Calculated properties

monoclinic zirconium dioxide [P21/c, #14], Y_{Zr} defect, net spin moment: 1 μB for charge 0, 0 μB for charge -1 | DD-r2SCAN (remark: the same atoms are lower as another defect) | ΔQ (0/-1): 2.74 amu^½ Å | maximum atomic displacement between charge states 0 and -1: 0.18 Å
reactant complex of the gas-phase reaction Hf(CH3O)(MeCp)2(CH3) + HOSiH2OSiH2OH → Hf(OSiH2OSiH2OH)(CH3O)(MeCp)(CH3) + MeCpH, singlet; path: direct proton transfer from the second OH; second reactant: a molecular model of a pair of neighbouring silanols; surface modeled: silica; MeCpH: 1-methylcyclopentadiene | PW6B95-D3(BJ)//ωB97X-D3(BJ) (remark: not checked against measurements) | ΔH(298 K) relative to separated reactants: -55.9 kJ/mol